## LiZn2GaCd (I-4m2, No. 119)
r2SCAN results
DOS near E_F (about ±0.2 eV): 0.401 states/eV per atom

## Ca2Rh3Sb (R-3m, No. 166), same cell size and shape as Ca2Rh3As
PBEsol results
DOS near E_F (about ±0.2 eV): 0.525 states/eV per atom
unscreened plasma energy averaged over polarisation directions: 3.539 eV
basal-plane Drude plasma energy ħω_p: 3.147 eV
c-axis Drude plasma frequency: 4.215 eV
bulk resistivity × MFP, directional mean: 17.60 10⁻¹⁶ Ω m²
bulk resistivity × MFP, basal plane: 20.35 10⁻¹⁶ Ω m²

## ScIrNiIn (F-43m)
LDA results
DOS near E_F (about ±0.2 eV): 0.578 states/eV per atom
average band velocity magnitude at E_F: 4.842 10⁵ m/s

## NiPtAl2 (P4/mmm, No. 123), +0.8% axial strain in the [001] direction
r2SCAN results
DOS near E_F (about ±0.2 eV): 0.414 states/eV per atom
average band velocity magnitude at E_F: 6.594 10⁵ m/s
strain energy E_s: 0.256 meV per atom
uniaxial stress (tension positive): 0.744 GPa

## Ni5GeSi (P4/mmm, No. 123)
HSE06 results
DOS near E_F (about ±0.2 eV): 0.134 states/eV per atom

## BaCdIn3 (I-4m2, No. 119), -2% axial strain in the [100] direction
r2SCAN results
DOS near E_F (about ±0.2 eV): 0.287 states/eV per atom
strain energy E_s: 2.012 meV per atom
uniaxial stress (tension positive): -1.241 GPa

## Mo2SnS6 (P-3m1, No. 164), same cell size and shape as Hf2SnS6
r²SCAN+rVV10 results
DOS near E_F (about ±0.2 eV): 0.462 states/eV per atom
spin polarisation near the Fermi level: 99.99 %
maximum local spin moment: 1.722 μ_B

## Heusler HfPd2Sn, +0.8% (001) biaxial strain
r2SCAN results
DOS near E_F (about ±0.2 eV): 0.373 states/eV per atom
average band velocity magnitude at E_F: 5.548 10⁵ m/s
strain energy E_s: -0.330 meV per atom
mean in-plane stress (negative in compression): -0.248 GPa

## MgLaCoAl2 (P4/mmm, No. 123)
PBEsol+SOC results
DOS near E_F (about ±0.2 eV): 0.327 states/eV per atom

## ordered MoSi0.5Ge1.5 (Cm, No. 8)
WC results
remark: doubtful: the average over energy may be far from the value at the Fermi level itself, and can even change the other way
DOS near E_F (about ±0.2 eV): 0.176 states/eV per atom

## LaPdP (P63/mmc, No. 194)
r2SCAN results
DOS near E_F (about ±0.2 eV): 0.238 states/eV per atom

## InLa2 (I4/mmm, No. 139)
vdW-DF3-opt2 results
DOS near E_F (about ±0.2 eV): 1.322 states/eV per atom
average band velocity magnitude at E_F: 3.354 10⁵ m/s

## Sr2Ag3 (Immm, No. 71), same cell size and shape as Sr2Pd3
optB86b-vdW results
DOS near E_F (about ±0.2 eV): 0.531 states/eV per atom

## LaPtZn (P-6m2)
OFR2 results
DOS near E_F (about ±0.2 eV): 0.644 states/eV per atom
average band velocity magnitude at E_F: 4.657 10⁵ m/s

## ZrNi4Ag (F-43m), -1.2% biaxial strain in the (001) plane
HSE06 results
DOS near E_F (about ±0.2 eV): 0.385 states/eV per atom

## MoGeSi (C2/m, No. 12)
HISS results
DOS near E_F (about ±0.2 eV): 0.050 states/eV per atom

## LaCuGa2 (R-3m, No. 166)
r²SCAN+SOC results
DOS near E_F (about ±0.2 eV): 0.466 states/eV per atom
average band velocity magnitude at E_F: 5.438 10⁵ m/s

## TiS2 (P42/mnm, No. 136), under an applied pressure of 6 GPa
LDA results
DOS near E_F (about ±0.2 eV): 0.171 states/eV per atom

## ZrPd2Mg (P63/mmc, No. 194)
r2SCAN results
DOS near E_F (about ±0.2 eV): 0.604 states/eV per atom

## ZrMoSe3Te (P3m1, No. 156), +0.5% (0001) biaxial strain
rVV10 results
DOS near E_F (about ±0.2 eV): 0.438 states/eV per atom
strain energy E_s: 0.401 meV per atom
mean in-plane stress (negative in compression): 0.545 GPa

## TiWRu2 (Cmcm, No. 63)
PBEsol results
DOS near E_F (about ±0.2 eV): 0.942 states/eV per atom
modulus of rigidity (Hill average): 91.52 GPa
isotropic Young's modulus in the Voigt–Reuss–Hill (VRH) scheme: 247.1 GPa
Poisson's ratio (Voigt–Reuss–Hill average): 0.350
longitudinal sound velocity v_l (polycrystalline): 5.625 km/s
speed of sound (shear waves, polycrystal): 2.703 km/s

## AgAl5 (Pmmm, No. 47)
LDA results
remark: doubtful
DOS near E_F (about ±0.2 eV): 0.327 states/eV per atom

## ordered BeSn0.5Ge0.5BiAs (C2, No. 5)
r²SCAN+rVV10 results
DOS near E_F (about ±0.2 eV): 0.024 states/eV per atom

## SrTiPt2Sn (I-4m2, No. 119)
WC results
DOS near E_F (about ±0.2 eV): 0.753 states/eV per atom

## TiSTe (P-3m1, No. 164), ε_biax = -4.5% in the (0001) plane, all other strains zero
HSEsol results
DOS near E_F (about ±0.2 eV): 0.368 states/eV per atom

## SrZnInGe2 (Imm2, No. 44)
optB88-vdW results
DOS near E_F (about ±0.2 eV): 0.326 states/eV per atom

## hexagonal WC (P-6m2, No. 187), +1.5% (11-20) biaxial strain
PBEsol results
DOS near E_F (about ±0.2 eV): 0.141 states/eV per atom
strain energy E_s: 12.96 meV per atom
mean in-plane stress (negative in compression): 13.20 GPa

## YRh2GeAs (I4mm, No. 107)
PBEsol results
DOS near E_F (about ±0.2 eV): 0.558 states/eV per atom
modulus of rigidity (Hill average): 63.51 GPa
isotropic Young's modulus in the Voigt–Reuss–Hill (VRH) scheme: 166.8 GPa
c11: 221.6 GPa
c12: 89.04 GPa
c13: 123.0 GPa

## AuNi5Sn2 (I4/mmm, No. 139)
MS0 results
remark: doubtful: the average over energy may be far from the value at the Fermi level itself, and can even change the other way
DOS near E_F (about ±0.2 eV): 0.512 states/eV per atom

## SrAu2Zn2 (I4/mmm, No. 139)
optPBE-vdW results
DOS near E_F (about ±0.2 eV): 0.426 states/eV per atom

## AuPd2Sn (I-4m2), on the lattice of AuAg2Sn
HISS+SOC results
DOS near E_F (about ±0.2 eV): 0.358 states/eV per atom
average band velocity magnitude at E_F: 10.49 10⁵ m/s

## Pt3Cu2 (R-3m, No. 166), under an applied pressure of 8 GPa
HSE06 results
remark: doubtful: the average over energy may be far from the value at the Fermi level itself, and can even change the other way
DOS near E_F (about ±0.2 eV): 0.467 states/eV per atom